Computed values

[r²SCAN+rVV10 on rescaled r²SCAN geometries] PtAl2 in #225, O_i center, most stable position, O coordination: 2 Al + 1 Pt, O precursor: H2O, by-product: H2 (remark: not checked against measurements; a lower, broken-up form of the interstitial isn't counted): solution energy E_sol excluding zero-point energy = 0.72 eV, solution energy including r2SCAN zero-point energy = 0.50 eV
[r²SCAN+rVV10 on rescaled r²SCAN geometries] V in #229, one nitrogen atom captured by a single vacancy, N adjacent to 5 V, relative to the vacancy-free host and N2 gas (remark: not checked against measurements; run without spin, though r2SCAN would give the crystal moments; a site further from the vacancy may bind it more): solution energy E_sol excluding zero-point energy = -0.57 eV, solution energy including r2SCAN zero-point energy = -0.55 eV
[RPBE on r²SCAN geometries] V2AlC in #194, Ru_V center (remark: not checked against measurements): heat of solution of ruthenium (references: bulk Ru and bulk V) = 1.09 eV
[PBEsol on r²SCAN geometries] MoSi2 in #139, Pt_i center (remark: not checked against measurements; may not be converged with the cell's size): solution energy of Pt relative to bulk Pt = 3.95 eV
[r2SCAN] K_i in a-SiBCN:H (8% H), charge +1, Fermi level at the gap centre, ⟨lowest-energy site⟩ averaged over the simulation cells (remark: not checked against measurements; the glass is a bond-switching model; the guest binds to a flaw of the glass in some cells; the glass settled further in some cells): solution energy referenced to bulk K = -1.69 eV, formation energy with μ_K set to the energy of an isolated K atom = -2.53 eV
[r²SCAN+rVV10 on r²SCAN geometries] an extra Al atom in hydrogenated amorphous silicon nitride (SiN:H) with 20% H, charge +2, Fermi level at mid-gap, mean over cells' lowest sites (remark: not checked against measurements; the glass is a bond-switching model; charge or spin leaves the guest in some cells; the guest binds to a flaw of the glass in some cells): solution energy referenced to bulk Al = 1.43 eV, formation energy with μ_Al set to the energy of an isolated Al atom = -2.31 eV
[PBE0-D3(BJ) on r²SCAN+rVV10 geometries] Si32P4O74 supercell representing PSG with Si/P = 8, one Ne atom, most stable location in one simulation box, center-to-nearest-atom distance in undisturbed glass: 2.93 Å, shortest contact: Ne···O 2.94 Å (remark: not checked against measurements; the glass is a bond-switching model): solution energy (relative to the free gas, negative if bound) = -0.08 eV
[r²SCAN on r²SCAN+rVV10 geometries] OH-containing amorphous SiO2 (OH/Si molar ratio 1/6, cell composition Si36O75H6), one Xe atom, most stable location in one simulation box, center-to-nearest-atom distance in undisturbed glass: 3.24 Å, shortest contact: Xe···O 3.29 Å (remark: not checked against measurements; the glass is a bond-switching model): solution energy (relative to the free gas, negative if bound) = 0.05 eV